Calculated properties

formula	symmetry	system	method	remark	E_f [eV]
InGa3Al2As6	P3m1, #156	neutral point defect In_Al (site 1 of 2), 36-atom supercell, referenced to the pure elements	SevenNet-l3i5 (machine-learned potential)	-	0.6
Al8As7Sb	Pm	neutral Al-on-As antisite (site 6 of 7), 32-atom cell, from the pure elements	DFT (r2SCAN)	-	4.1
BaO2	Immm	neutral Li interstitial, under -1.6% of biaxial strain in the (100) plane, 24-atom cell, O-rich	SevenNet-0 (machine-learned potential)	-	-0.5
CdB4Sn	Pmmm, #47	neutral point defect N_i, 24-atom supercell, referenced to the pure elements	DFT (PBEsol)	-	5.1
potassium niobate (KNbO3)	P4mm, #99	neutral point defect V_K, 30-atom supercell, referenced to the pure elements	SevenNet-l3i5 (machine-learned potential)	-	4.1
antiperovskite Sr3PbO	Pm-3m, #221	neutral point defect V_O, 40-atom supercell, referenced to the pure elements	DFT (PBEsol)	doubtful	6.6
L12 Cu3Pt	-	neutral point defect O_i, Cu-rich environment, 32 atoms per supercell	SevenNet-0 (machine-learned potential)	-	-0.1
CSi5	P-6m2, #187	neutral point defect Si_C, C-rich environment, 36 atoms per supercell	WC	doubtful: it includes the strain energy of another functional's geometry	-2.2
6R-calcium disilicide	R-3m, #166	neutral point defect V_Si (site 2 of 2), Si-rich environment, 24 atoms per supercell	DFT (PBEsol)	-	2.4
WGeSi	I4mm, #107	neutral point defect V_Si, 27-atom supercell, referenced to the pure elements	MACE-MPA-0 (machine-learned potential)	-	1.3
tantalum disilicide (TaSi2)	Fddd, #70	neutral point defect B_i, Ta-rich environment, 36 atoms per supercell	DFT (PBE)	-	2.5
Si5GeN8	Pm, #6	neutral point defect V_Si (site 3 of 5), 28-atom supercell, referenced to the pure elements	PBEsol+D3(BJ)	doubtful: it includes the strain energy of another functional's geometry	12.1
YScInN3	P3m1, #156	neutral point defect V_In (site 2 of 2), 36-atom supercell, referenced to the pure elements	DFT (LDA)	doubtful: it includes the strain energy of another functional's geometry	5.5
hafnium carbide (HfC)	I4/mmm, #139	neutral point defect V_C, Hf-rich chemical potentials, 32 atoms per supercell, biaxial ε∥ = +0.5% in (001)	MACE-MPA-0 (machine-learned potential)	-	-0.6
BAlAs2	P-4m2, #115	neutral point defect Al_B, 32-atom supercell, referenced to the pure elements	DFT (r2SCAN)	doubtful: it includes the strain energy of another functional's geometry	-1.9
Mo4SSe7	Pm, #6	neutral point defect S_Se (site 4 of 7), 24-atom supercell, referenced to the pure elements	MACE-MPA-0+D3(BJ) (machine-learned potential)	-	-0.4